[HSE] O vacancy with added S near the amorphous HfO2/amorphous In2O3 interface, d_int = 0.6 Å (in a-In2O3, from interface #1) (remark: one site in one model; a metastable level; the glass itself may hold the carrier; includes a wider rearrangement of the stack; its depth differs with its charge; this method missed its lab check): transition level above valence band of amorphous In2O3 (+1/0) = 1.12 eV